Simulation summary

| Formula | Symmetry | Case | Theory | Remark | Result |
|---|---|---|---|---|---|
| Fe4SnGe7 | Amm2 | +1% biaxial strain in the (100) plane | GGA-PBEsol | - | average volume per atom 14.6 Å^3/atom |
| monoclinic InGaAl2As3Sb | P21 | at 6 GPa | GLLB-SC | - | computed E_gap 1.69 eV |
| Sn3GeSi2N8 | Pm | - | SevenNet-0 (machine-learned potential) | - | formation energy per atom -0.20 eV per atom |
| KBe2BO3F2 | R32 | started as C2 | GGA-PBEsol | without LO-TO splitting | highest phonon wavenumber at q = 0 (without LO–TO splitting) 1298 cm^-1 |